Compound; Symmetry; System; Method; Result; expt.
hexagonal Ru3TmB2; P6/mmm, hexagonal; compare: mixture; PBE against the same mixture; energy in PBE above the mixture of its competing phases 8 meV per atom; -
cubic ScLiRb2F6; Fm-3m, cubic; -; r2SCAN; net moment 0.00 μB per atom; -
tetragonal BiZnEuSb; I4/mmm, tetragonal; -; r2SCAN; "largest atomic moment 6.90 μB; magnetisation 0.00 T; size of the spin polarisation at Fermi level 0.0 %; lead of parallel spins over the best other order -12 meV per magnetic atom"; -
NaHg2TaF6; Fm-3m; -; HSE06; calculated band gap 3.72 eV; -
orthorhombic Sn3PbSrCs2; Pmn21, orthorhombic; -; r2SCAN; net moment 0.00 μB per atom; -
triclinic Al2H3P3O12; P1, triclinic; -; r2SCAN; net moment 0.00 μB per atom; -
tetragonal SnHfO4; I41/a, tetragonal; -; HSE06+D3; energy of formation -2.67 eV per atom; -
orthorhombic aluminium oxyfluoride (AlOF); Pmn21, orthorhombic; -; r2SCAN; net moment 0.00 μB per atom; -
LaMnZn; P4/nmm; -; r2SCAN; volume 23.5 Å³ per atom; -
monoclinic Sn2PbBr6; C2/m, monoclinic; -; r2SCAN+rVV10; net moment 0.00 μB per atom; -
tetragonal CdNa2O2; P42/nmc, tetragonal; -; r2SCAN; energy of formation -1.24 eV per atom; -
K2CoO3; Cmcm; -; r2SCAN+U; bulk modulus 61 GPa; -
trigonal cuprous iodide (CuI); P3m1, trigonal; -; HSE06+D3; calculated band gap 2.97 eV; CuI (sphalerite, F-43m): band gap = 3.06 eV (298 K)
NaTl-type LiCd; Fd-3m; -; r2SCAN; net moment 0.00 μB per atom; -
cubic PdTi6Sb; Fm-3m, cubic; -; r2SCAN; energy of formation -0.35 eV per atom; -
cubic Bi4Au3La3; I-43d, cubic; -; HSE06; calculated least direct gap 0.77 eV; -